DFT results

PBE gives trigonal PdPtS₂ (P3̄m1) a formation enthalpy of -0.10 eV/atom.
PW91 predicts that zincblende GaN (F4̄3m) (biaxial ε∥ = -1.2%, (110) plane) has a ΔE vs. the undeformed cell of 4.357 meV/atom and an avg. in-plane stress (+ = tension) of -4.734 GPa.
PBE gives monoclinic Ti₃NbO₈ (P2/m) (biaxial ε∥ = +3%, (100) plane) a mean atomic volume of 11.3 Å^3/atom.
LDA gives a nanosheet of BiSbTe₃ an E_vac − E_VBM of 5.33 eV.